Formula & Symmetry & Case & Method & Remark & Result \\
\hline
AgZn$_{2}$AlO$_{4}$ & I-42m, tetragonal & - & SevenNet-l3i5+D3(BJ) (machine-learned potential) & - & bulk elastic modulus 123 GPa \\
IrSn$_{2}$ & I4/mcm, tetragonal & on the lattice of CoSn2 & PBEsol & - & ρλ along the c-axis 20.79 10⁻¹⁶ Ω m² \\
Mo$_{2}$W$_{5}$ & R-3m, rhombohedral & - & PBEsol & - & atomic volume 16 Å3/atom \\
LaAuO$_{2}$ & R-3m, rhombohedral & +1% biaxial strain in the (0001) plane & N12 & without LO-TO splitting & ω$_{max}$(Γ) 622 cm-1 \\
Ca$_{2}$Co$_{2}$Ge$_{2}$C & C2/m, monoclinic & - & PBEsol & - & atomic volume 16 Å3/atom \\
purple plague (AuAl$_{2}$) & Fm-3m, cubic & -1.5% biaxial strain in the (111) plane, other dimensions held & PBEsol & - & electronic density of states near the Fermi level (within about 0.2 eV) 0.298 states/eV per atom; ⟨v$_{F}$⟩ 10.90 10⁵ m/s; energy relative to the unstrained structure 6.917 meV/atom; average of the two in-plane principal stresses (tension taken as positive) -4.175 GPa \\
Zr2ZnIn & Pmmm & - & LAK & - & atomic volume 21 Å3/atom \\
Na$_{2}$LiSb & F-43m, cubic & - & HSE06 & - & E$_{form}$ -0.5 eV per atom \\
Be$_{2}$Zn$_{2}$SeTe$_{3}$ & Cm, monoclinic & - & LDA & doubtful: it includes the strain energy of another functional's geometry & E$_{form}$ -0.4 eV per atom \\
SrCuGa & P6$_{3}$/mmc, hexagonal & - & r2SCAN & - & electronic density of states near the Fermi level (within about 0.2 eV) 0.789 states/eV per atom; direction-averaged Drude plasma frequency 5.650 eV; basal-plane Drude plasma energy ħω_p 6.034 eV; ħω_p,c 4.790 eV; bulk resistivity × MFP, directional mean 10.22 10⁻¹⁶ Ω m²; ρλ perpendicular to the c-axis 9.496 10⁻¹⁶ Ω m² \\
GaAl$_{3}$Sb$_{3}$As & Pmm2, orthorhombic & - & r2SCAN & - & unit-cell edge length a 4.283 angstrom; b lattice parameter 8.567 angstrom; unit-cell parameter c 6.028 angstrom; volumetric mass density 4.436 g/cm3; avg. NN distance r$_{NN}$ 2.571 angstrom \\
SrMgF$_{4}$ & I4$_{1}$/a, tetragonal & - & HSE06 & - & electron effective mass 0.53 mₑ \\
CuAl3P2Te2 & P-4m2 & - & PBEsol & - & wavenumber of the lowest-lying optical phonon at the Brillouin zone centre (negative if imaginary) 50.03 cm-1 \\
K2CdF6 & Fm-3m & - & HSE06 & - & wavenumber of the lowest-lying optical phonon at the Brillouin zone centre (negative if imaginary) -249.1 cm-1 \\
IrPd$_{7}$ & Fm-3m, cubic & - & GFN1-xTB (tight binding) & - & wavenumber of the lowest-lying optical phonon at the Brillouin zone centre (negative if imaginary) 84.00 cm-1 \\
KCuCl2 & I-42d & -1.5% biaxial strain in the (001) plane & DD-RSH-CAM & - & calculated minimum direct band gap 5.383 eV \\
LaNb$_{2}$Ru$_{3}$ & P4/mmm, tetragonal & +2.4% biaxial strain in the (100) plane, other dimensions held & PBEsol & - & wavenumber of the lowest-lying optical phonon at the Brillouin zone centre (negative if imaginary) 53.43 cm-1 \\
ZrHfMo & P3m1, trigonal & - & PET-OMAD-S (machine-learned potential) & - & bulk elastic modulus 123 GPa \\
La$_{3}$Te$_{2}$S & P-3m1, trigonal & at 4 GPa & r2SCAN & - & unit-cell edge length a 4.320 angstrom; unit-cell parameter c 10.95 angstrom; volumetric mass density 6.608 g/cm3; avg. NN distance r$_{NN}$ 3.046 angstrom; shortest bond length from Te to its first coordination sphere 3.172 angstrom; longest Te–neighbour distance in the first coordination sphere 3.193 angstrom \\
In$_{2}$AlP$_{2}$As & P3m1, trigonal & -4.5% biaxial strain in the (0001) plane & r2SCAN & - & strain perpendicular to the (0001) plane 2.616 % \\
Ti$_{2}$TaIn & P4/mmm, tetragonal & - & optB88-vdW & doubtful: it includes the strain energy of another functional's geometry & E$_{form}$ -0.1 eV per atom \\
Hf$_{2}$CoZnGe$_{2}$ & P3m1, trigonal & - & HISS+SOC & - & electronic density of states near the Fermi level (within about 0.2 eV) 0.406 states/eV per atom \\
Zr$_{2}$Cu$_{2}$Si$_{2}$AsP & P4mm, tetragonal & - & PBEsol & without LO-TO splitting & ω$_{max}$(Γ) 328 cm-1 \\
RhCuTe$_{4}$ & P2/m, monoclinic & +1.6% uniaxial strain along [100], other dimensions held & HSEsol & - & electronic density of states near the Fermi level (within about 0.2 eV) 0.234 states/eV per atom \\